FePd5Au6 intermetallic (Immm); r2SCAN; magnetic moment on the iron atom: 3.58 Bohr magnetons
V2NiPt8 intermetallic (Immm); r2SCAN; magnetic moment on the vanadium atom: -0.14 Bohr magnetons; magnetic moment on the nickel atom: 0.80 Bohr magnetons
magnesium indium vanadium oxide MgIn2VO6 (P1); r²SCAN+U; magnetic moment on the vanadium atom: 0.78 Bohr magnetons
Hf2ZrCo9 intermetallic (R-3m); r2SCAN; magnetic moment on the hafnium atom: -0.32 Bohr magnetons; magnetic moment on the zirconium atom: -0.38 Bohr magnetons